Computed values

r2SCAN+rVV10 gives a top Mn atom (originally bonded to 5 Cl) carrying 2 NH3 on MnCl2(10-14) (1.58 nm² cell) a Bader charge of the Mn atom of 1.44 e, a total Bader charge of the ligands of 0.14 e, an outward displacement of the Mn atom of 0.30 Å, a length of the Mn atom's shortest bond to the surface of 2.49 Å and a number of the Mn atom's remaining bonds to the surface of 4.
r2SCAN+rVV10 predicts that interstitial Mn in 2H-WS2 [P63/mmc] has a Bader charge of the Mn atom (defect charge +2) of 1.33 e, a Bader charge of the Mn atom (defect charge +1) of 1.17 e and a Bader charge of the Mn atom (defect charge 0) of 0.88 e.
r2SCAN+rVV10 predicts that a top Mn atom (originally bonded to 5 O) carrying 1 acac (the surface has 1 H on its O atoms) on clean MnO(100) slab (1.35 nm² surface cell) has a Bader charge of the Mn atom of 1.49 e, a total Bader charge of the ligands of -0.85 e, an outward displacement of the Mn atom of 0.11 Å, a length of the Mn atom's shortest bond to the surface of 2.12 Å and a number of the Mn atom's remaining bonds to the surface of 4.
r2SCAN+rVV10 gives Mn_i in 2H-tungsten(IV) selenide a Bader charge of the Mn atom (defect charge +2) of 1.21 e, a Bader charge of the Mn atom (defect charge +1) of 1.05 e, a Bader charge of the Mn atom (defect charge 0) of 0.75 e and a Bader charge of the Mn atom (defect charge -1) of 0.69 e.
r2SCAN gives Mn_Hf in ferroelectric orthorhombic hafnium(IV) oxide a Bader charge of the Mn atom (defect charge +1) of 2.02 e, a Bader charge of the Mn atom (defect charge 0) of 2.00 e, a Bader charge of the Mn atom (defect charge -1) of 1.83 e and a Bader charge of the Mn atom (defect charge -2) of 1.55 e.
r2SCAN predicts that Mn_i in aluminium nitride (remark: this charge state isn't settled) has a Bader charge of the Mn atom (defect charge +2) of 0.80 e and a Bader charge of the Mn atom (defect charge 0) of -0.16 e.